Simulation summary

We ran DFT-r2SCAN on Ti2ZnAl3 in Cmmm, no. 65 and found that its cell volume per atom is 15 Å3/atom.
We ran PET-OMat-S (machine-learned potential) on Nb4Co in I4/m, no. 87 (at the lattice parameters of Nb4Rh) (remark: without LO-TO splitting) and found that its maximum zone-center phonon frequency (no LO-TO splitting) is 230 cm⁻¹.
We ran DFT (LDA) on CdTlAsSe in R3m, no. 160 (remark: without LO-TO splitting) and found that its maximum zone-center phonon frequency (no LO-TO splitting) is 203 cm⁻¹.
When MgGa2GeN4 in Pmm2, no. 25 is calculated with DFT-PBEsol, the bulk modulus is 165 GPa.
When Hf3TiO8 in C2/m (-0.8% biaxial strain in the (001) plane) is calculated with DFT-PBEsol, the static k value is 68.
When ScTi2Al4 in I4/mmm, no. 139 is calculated with DFT-HSE06 (remark: doubtful: it includes the strain energy of another functional's geometry), the formation energy from the elements is -0.5 eV per atom.
We ran DFT-HSE06 on Hf2SiP3 in P-4m2, no. 115 (remark: doubtful: it includes the strain energy of another functional's geometry) and found that its formation energy from the elements is -0.9 eV per atom.
When WPt2SSe5 in P3m1, no. 156 is calculated with r2SCAN+rVV10 (remark: without LO-TO splitting), the maximum zone-center phonon frequency (no LO-TO splitting) is 330 cm⁻¹.
We ran DFT-r2SCAN on Li2CaSiS4 in I-42m and found that its minimum optical phonon frequency ω_min at the Γ point (imaginary modes negative) is 130.0 cm⁻¹, its average high-frequency dielectric constant is 4.519, its directionally averaged long-wavelength refractive index is 2.126 and its extraordinary minus ordinary refractive index is -0.004.
When TiSnPtS6 in R3, no. 146 (-2.4% (0001) biaxial strain) is calculated with HSE06+D3(BJ), the cell volume per atom is 19 Å3/atom.
When BeZnS2 in P-4m2, no. 115 is calculated with LAK, the m_e* is 0.44 mₑ.
We ran DFT-PBEsol on TaNb2Mo3 in Cmmm, no. 65 and found that its minimum optical phonon frequency ω_min at the Γ point (imaginary modes negative) is 123.9 cm⁻¹.
We ran rSCAN on BaSrFe2O6 in Fm-3m, no. 225 (remark: doubtful: it includes the strain energy of another functional's geometry) and found that its formation energy from the elements is -2.2 eV per atom.
When LaYGa2Al2 in P-3m1, no. 164 is calculated with DFT-PBEsol, the formation energy from the elements is -0.6 eV per atom.
We ran DFT-r2SCAN on LuMoO4F in P-1, no. 2 and found that its minimum optical phonon frequency ω_min at the Γ point (imaginary modes negative) is 66.28 cm⁻¹.
We ran r2SCAN+D3(BJ) on WVS3Se in P3m1, no. 156 (+1% (0001) biaxial strain) and found that its relative change in the (0001) interplanar spacing is -0.384 %.
When CrC in Fm-3m (+1.6% biaxial strain in the (110) plane, other dimensions held) is calculated with DFT-r2SCAN, the D(E) averaged from about 0.2 eV below to about 0.2 eV above E_F is 0.441 states/eV per atom, the average electron speed at the Fermi level is 2.645 10⁵ m/s, the degree of spin polarisation around E_F is 74.16 %, the largest local magnetic moment (spin contribution) is 2.087 Bohr magnetons, the E_strain is 7.757 meV/atom and the avg. in-plane stress (+ = tension) is 8.771 GPa.
We ran DFT-PBEsol on SrIrAl4Si2 in P4/mmm, no. 123 (at the lattice parameters of CaIrAl4Si2) and found that its D(E) averaged from about 0.2 eV below to about 0.2 eV above E_F is 0.201 states/eV per atom.
When In4Ga2As3Sb3 in P3m1, no. 156 ([1-100] axis strained uniaxially by +1%) is calculated with DFT-PBEsol, the cell volume per atom is 30 Å3/atom.
When CrMoPt8 in P4/m, no. 83 is calculated with PET-OMat-S (machine-learned potential), the elastic stiffness coefficient c44 is 123.0 GPa, the Voigt-Reuss-Hill Poisson ratio ν_VRH is 0.319, the isotropic aggregate V_P is 4.320 km s⁻¹, the aggregate shear-wave velocity V_S is 2.228 km s⁻¹ and the Θ_D (elastic) is 299.8 K.
We ran r2SCAN+D3(BJ) on Al4S4TeSe in Cm, no. 8 (-4.5% (100) biaxial strain) and found that its calculated lowest direct band-gap energy E_dir is 1.268 eV.
When CuIn4Sb4S in R3m, no. 160 is calculated with AM05, the formation energy from the elements is 0.0 eV per atom.
We ran TASK on ZnHgS2 in Pmn21, no. 31 and found that its calculated band gap is 1.7 eV.
When PtAg5 in P-62m is calculated with DFT-PBEsol, the elastic stiffness coefficient c33 is 226.0 GPa, the elastic stiffness coefficient c44 is 33.76 GPa, the direction-averaged Drude plasma frequency is 6.886 eV, the basal-plane Drude plasma energy ħω_p is 6.996 eV, the Drude plasma energy ħω_p along the c axis is 6.661 eV and the product of resistivity and electron mean free path, averaged over directions is 10.35 10⁻¹⁶ Ω m².
We ran DFT-r2SCAN on BiInS3 in R-3, no. 148 and found that its average high-frequency dielectric constant is 9.773 and its directionally averaged long-wavelength refractive index is 3.126.
When CaCu2AlS4 in I-42m, no. 121 is calculated with DFT-HSE06 (remark: doubtful: it includes the strain energy of another functional's geometry), the formation energy from the elements is -1.0 eV per atom.
We ran DFT-r2SCAN on Sr2YAgSe4 in P2/m (at 4 GPa) and found that its static k value is 14.
We ran rigid-ion Morse (force field) on Ba4Ge3O10 in I4/mmm (+0.75% uniaxial strain along [110]) and found that its cell volume per atom is 13 Å3/atom.
When Co2RhAl in P4/mmm, no. 123 is calculated with DFT-r2SCAN (remark: without LO-TO splitting), the maximum zone-center phonon frequency (no LO-TO splitting) is 325 cm⁻¹.
When Ti6Nb2CN in Fm-3m, no. 225 is calculated with DFT (LDA) (remark: doubtful: it includes the strain energy of another functional's geometry), the ΔH_mix relative to Ti3NbN (Pm-3m) and Ti3NbC (Pm-3m) is -7.849 meV/atom.
When CoZnSn2O6 in R3, no. 146 is calculated with DFT (LDA) (remark: doubtful: it includes the strain energy of another functional's geometry), the formation energy from the elements is -1.6 eV per atom.
We ran r2SCAN+D3(BJ)-ATM on BeCa2O3 in Imm2, no. 44 and found that its formation energy from the elements is -2.9 eV per atom.